Computed values

Calculations on a dilute Rh solute in La2Ni2In in Pbam with r2SCAN (remark: it replaces Ni; with a chemical potential of -0.35 eV for the replaced atom) yield a heat of solution with respect to the pure elemental solute of -1.25 eV.
Calculations on a dilute Sn impurity in monoclinic Ir₂La₅ in C2/c, no. 15 with r2SCAN (remark: it replaces Ir; with a chemical potential of -2.08 eV for the replaced atom) yield a heat of solution with respect to the pure elemental solute of -1.53 eV.
Calculations on a dilute Ga solute in ZrCuSiP in P4/nmm with r2SCAN (remark: it replaces Si; with a chemical potential of 0.0 eV for the replaced atom) yield a heat of solution with respect to the pure elemental solute of 0.20 eV.
With r2SCAN, we obtain for a dilute P impurity in cubic Ba₄Si₂₃ in Pm3̄n, no. 223 (remark: it replaces Si; with a chemical potential of 0.0 eV for the replaced atom) a heat of solution with respect to the pure elemental solute of -0.29 eV.